DFT results

With DFT (r2SCAN), we obtain for Ta4MoC5 (tantalum molybdenum carbide) (I4/m) a total magnetic moment per atom of 0.0 Bohr magnetons per atom.

With DFT (r2SCAN), we obtain for the Ti-Sn compound TiSn (P6/mmm) a total magnetic moment per atom of 0.0 Bohr magnetons per atom.

Calculations on GaIBr2Cl2 (P2/c) with rev-vdW-DF2 yield a total magnetic moment per atom of 0.0 Bohr magnetons per atom.

Calculations on AlI2Cl (Cmc21) with r2SCAN+D4 yield a total magnetic moment per atom of 0.0 Bohr magnetons per atom.

Calculations on Li6SiO4Cl2 (F-43m) with r2SCAN+rVV10 yield a total magnetic moment per atom of 0.0 Bohr magnetons per atom.

With DFT (r2SCAN), we obtain for RbAlTiO4 (rubidium aluminum titanium oxide) (Cm) a total magnetic moment per atom of 0.0 Bohr magnetons per atom.

With r2SCAN+rVV10, we obtain for Na3N (R-3m) a total magnetic moment per atom of 0.0 Bohr magnetons per atom.

With DFT (r2SCAN), we obtain for the Sr-Pd-Zn compound SrPd3Zn2 (P6/mmm) a total magnetic moment per atom of 0.0 Bohr magnetons per atom.

Calculations on Ca3InH (calcium indium hydride) (Pm-3m) with DFT (r2SCAN) yield a total magnetic moment per atom of 0.0 Bohr magnetons per atom.

Calculations on claudetite II (diarsenic trioxide) with DFT (r2SCAN) yield a total magnetic moment per atom of 0.0 Bohr magnetons per atom.

Calculations on ordered BaAlGe0.5Si0.5 (Imm2) with r2SCAN+rVV10 yield a total magnetic moment per atom of 0.0 Bohr magnetons per atom.

Calculations on Zn3FeO4 (I-42m) with DFT (r2SCAN) yield a total magnetic moment per atom of 0.0 Bohr magnetons per atom.

With DFT (r2SCAN), we obtain for Cu2CoRhO4 (copper cobalt rhodium oxide) (P2/m) a total magnetic moment per atom of 0.0 Bohr magnetons per atom.

Calculations on Hg3Po2Cl2 (I213) with r2SCAN+rVV10 yield a total magnetic moment per atom of 0.0 Bohr magnetons per atom.

Calculations on CsIn4AlTe8 (cesium indium aluminum telluride) (C2/m) with r2SCAN+rVV10 yield a total magnetic moment per atom of 0.0 Bohr magnetons per atom.

With DFT (r2SCAN), we obtain for InHCl2 (Immm) a total magnetic moment per atom of 0.0 Bohr magnetons per atom.

Calculations on LiSbSi2O6 (Pbcn) with DFT (r2SCAN) yield a total magnetic moment per atom of 0.0 Bohr magnetons per atom.

With r2SCAN+rVV10, we obtain for the Ba-Pb compound BaPb (Cmcm) a total magnetic moment per atom of 0.0 Bohr magnetons per atom.

Calculations on the Li-Sc compound LiSc (Pm-3m) with r2SCAN+rVV10 yield a total magnetic moment per atom of 0.0 Bohr magnetons per atom.

With DFT (r2SCAN), we obtain for NaWO3 (sodium tungsten oxide) (Im-3) a total magnetic moment per atom of 0.0 Bohr magnetons per atom.

With DFT (r2SCAN), we obtain for LiCu2VS4 (lithium copper vanadium sulfide) (Fmm2) a total magnetic moment per atom of 0.0 Bohr magnetons per atom.

Calculations on LiBiSb2 (lithium bismuth antimonide) (P-3m1) with DFT (r2SCAN) yield a total magnetic moment per atom of 0.0 Bohr magnetons per atom.

Calculations on Zr2PN (P63/mmc) with DFT (r2SCAN) yield a total magnetic moment per atom of 0.0 Bohr magnetons per atom.

Calculations on BiF3 (Cmcm) with rev-vdW-DF2 yield a total magnetic moment per atom of 0.0 Bohr magnetons per atom.